First-principles data

| crystal | method | mean density of states in a window of roughly ±0.2 eV centred on E_F [states/eV per atom] |
|---|---|---|
| beta-Pt2Si | WC | 0.199 |